crystal & symmetry & case & functional & remark & ΔE$_{f}$ [eV] & experiment \\
\hline
Zr$_{2}$InC MAX phase & - & neutral zirconium self-interstitial, supercell size: 32 atoms, reference: pure elements & r2SCAN & doubtful: it includes the strain energy of another functional's geometry & 4.46 & - \\
orthorhombic BaBr$_{2}$ & - & neutral vacant barium site, in the bromine-rich limit, using a cell of 24 atoms & r2SCAN & - & 0.69 & - \\
HfZrO4 & P-4m2 & neutral Hf vacancy, 24-atom cell, from the pure elements & SCAN & doubtful: it includes the strain energy of another functional's geometry & 16.85 & - \\
InGaZnO4 & R3m & neutral In vacancy, 28-atom cell, from the pure elements & PET-OMat-S (machine-learned potential) & - & 8.13 & - \\
YTiGe & No. 129 & neutral vacant yttrium site, supercell size: 24 atoms, reference: pure elements & optB88-vdW & doubtful: it includes the strain energy of another functional's geometry & 3.32 & - \\
InGaP2 & P3m1 & neutral In vacancy, 36-atom cell, from the pure elements & PET-OMat-S (machine-learned potential) & - & 3.65 & - \\
α-PbO2-type SnO$_{2}$ & - & neutral vacant tin site, in the oxygen-rich limit, using a cell of 48 atoms & BLYP & doubtful: it includes the strain energy of another functional's geometry & 6.13 & - \\
Li$_{2}$Se & No. 71 & neutral copper in an interstitial position, +0.5% biaxial (110) strain, 24-atom supercell, Li-rich conditions & SevenNet-l3i5 (machine-learned potential) & - & 1.81 & - \\
HfMoN$_{2}$ & No. 187 & neutral nitrogen self-interstitial, supercell size: 36 atoms, reference: pure elements & SevenNet-l3i5 (machine-learned potential) & - & 2.85 & - \\
CsGaS2-mC16 & C2/c & neutral Ga vacancy, 32-atom cell, from the pure elements & PBEsol & - & 4.07 & - \\
In2SeS & - & neutral In-on-Se antisite in a sheet, 36-atom cell, from the pure elements & PBE & doubtful & 2.55 & - \\
anatase IrO2 & I41/amd & neutral N interstitial, 30-atom cell, O-rich & r2SCAN+D3(BJ)-ATM & doubtful: it includes the strain energy of another functional's geometry & 2.00 & - \\
WMoSTe$_{3}$ & No. 156 & neutral vacant tellurium site (site 1 of 3), supercell size: 24 atoms, reference: pure elements & LDA & doubtful: it includes the strain energy of another functional's geometry & 2.65 & - \\
CaF$_{2}$ & No. 139 & neutral vacant calcium site, +1% biaxial (001) strain, 24-atom supercell, Ca-rich conditions & PBE+D4 & doubtful: it includes the strain energy of another functional's geometry & 13.75 & - \\
Ga$_{3}$Al$_{2}$P$_{5}$ & No. 8 & neutral phosphorus-on-gallium antisite (site 2 of 3), supercell size: 30 atoms, reference: pure elements & PBEsol & - & 2.74 & - \\
Mg4ZnO5 & R-3m & neutral Mg vacancy (site 1 of 2), 40-atom cell, from the pure elements & LDA & doubtful: it includes the strain energy of another functional's geometry & 9.06 & - \\
InGaPAs & No. 160 & neutral arsenic-on-indium antisite, supercell size: 28 atoms, reference: pure elements & AM05 & doubtful: it includes the strain energy of another functional's geometry & 1.77 & - \\
VO$_{2}$(R) & - & neutral vacant vanadium site, in the oxygen-rich limit, using a cell of 24 atoms & PBEsol & - & -2.62 & - \\
RbZn$_{4}$As$_{3}$ & No. 123 & neutral arsenic self-interstitial, supercell size: 32 atoms, reference: pure elements & r2SCAN & - & 1.89 & - \\
In$_{2}$GaAlO$_{4}$ & No. 164 & neutral vacant gallium site, supercell size: 32 atoms, reference: pure elements & PBEsol & doubtful & 8.05 & - \\
InGaN$_{2}$ & No. 156 & neutral gallium self-interstitial, supercell size: 48 atoms, reference: pure elements & SCAN & doubtful: it includes the strain energy of another functional's geometry & 4.94 & - \\
Hf$_{2}$ZrSe$_{5}$Te & - & neutral tellurium-on-selenium antisite (site 3 of 5) in a sheet, supercell size: 27 atoms, reference: pure elements & PET-OMat-S (machine-learned potential) & - & 0.77 & - \\
SnGe$_{3}$Si$_{2}$N$_{8}$ & No. 5 & neutral tin self-interstitial, supercell size: 28 atoms, reference: pure elements & r2SCAN & doubtful: it includes the strain energy of another functional's geometry & 7.91 & - \\
trigonal Te & P3121 & neutral Te vacancy, 27-atom cell, from the pure elements & PBE+D4 & doubtful: it includes the strain energy of another functional's geometry & 1.03 & Te (P3121): vacancy formation energy 0.8 eV (single crystal, approximate, from quenched-in acceptor concentration attributed to vacancies, quenching) \\